First-principles data

r²SCAN+rVV10 gives ordered Mg0.2Hg0.8Se in P3m1, no. 156 a dNN(Mg–Se) of 2.58 angstrom and a dNN(Hg–Se) of 2.65 angstrom.